According to ωB97M-V/SMD//B3LYP-D4, aqueous-phase scission of the tin–oxygen bond in Sn(OH)-OSnOH (a molecular model for SnO) by HF (plus 3 explicit H2O, etchant conc. 1 M, route beginning with attachment of the incoming group to the metal) (remark: this method missed its lab check; the change with temperature is unreliable; rough, as its top isn't a saddle; the metal has fewer neighbors than in many solids, so may react far more easily than its film; the metal may hold too few waters; ωB97M-V's barriers on metals are below measured ones; forms with a further bridge, which can be much lower, were left out) has a Gibbs free energy barrier at 80 °C (largest rise from the reactants or any preceding minimum) of 32.9 kJ mol⁻¹ and a base-10 logarithm of the per-bond Eyring rate in s⁻¹ at 80 °C and an etchant concentration of 1 mol L⁻¹ of 8.0.
According to ωB97M-V/SMD//B3LYP-D4, the acid (H₃O⁺) hydrolysis of the Sn–O bond of the Sn silicate cluster model SnF₃–OSi(OH)₃ in water (3 more waters included explicitly, 1 mol dm⁻³ etchant, proceeds by hydrolysis) (remark: this method missed its lab check; the change with temperature is unreliable; the metal has fewer neighbors than in many solids, so may react far more easily than its film; the metal may hold too few waters; ωB97M-V's barriers on metals are below measured ones; forms with a further bridge, which can be much lower, were left out) has a Gibbs free energy barrier at 80 °C (largest rise from the reactants or any preceding minimum) of 46.6 kJ mol⁻¹, a base-10 logarithm of the per-bond Eyring rate in s⁻¹ at 80 °C and an etchant concentration of 1 mol L⁻¹ of 6.0, a Gibbs free energy barrier at 160 °C (largest rise from the reactants or any preceding minimum) of 46.6 kJ mol⁻¹ and a base-10 logarithm of the per-bond Eyring rate in s⁻¹ at 160 °C and an etchant concentration of 1 mol L⁻¹ of 7.3.
According to ωB97M-V/SMD//B3LYP-D4, the aqueous cleavage of the Zn-O bond of Zn(OH)(H2O)2-OSn(OH)3 (a cluster model of an oxide of In, Ga, Zn or Sn, such as IGZO or ITO) by OH⁻ (3 further explicit waters, etchant at 1 mol/L, hydrolysis) (remark: this method missed its lab check; the change with temperature is unreliable; the metal has fewer neighbors than in many solids, so may react far more easily than its film; the metal may hold too few waters; ωB97M-V's barriers on metals are below measured ones; forms with a further bridge, which can be much lower, were left out) has a Gibbs free energy barrier at 80 °C (largest rise from the reactants or any preceding minimum) of 34.4 kJ mol⁻¹ and a base-10 logarithm of the per-bond Eyring rate in s⁻¹ at 80 °C and an etchant concentration of 1 mol L⁻¹ of 7.8.
At the ωB97M-V/SMD//B3LYP-D4 level, the Si–N bond-breaking reaction between H₃PO₄ and Si(NH₂)₂(OH)-NHSiH₃ (silicon nitride in the cluster approximation) under aqueous conditions (4 additional explicit H₂O, etchant at 1 mol L⁻¹, associative reaction path) (remark: this method missed its lab check; the change with temperature is unreliable; probably overstates the barrier, as another protonated group would leave first; ωB97M-V's Si-N barriers are far below those from measured etch rates) shows a Gibbs free energy barrier at 80 °C (largest rise from the reactants or any preceding minimum) of 38.3 kJ mol⁻¹, a base-10 logarithm of the per-bond Eyring rate in s⁻¹ at 80 °C and an etchant concentration of 1 mol L⁻¹ of 7.2, a Gibbs free energy barrier at 160 °C (largest rise from the reactants or any preceding minimum) of 41.4 kJ mol⁻¹ and a base-10 logarithm of the per-bond Eyring rate in s⁻¹ at 160 °C and an etchant concentration of 1 mol L⁻¹ of 8.0.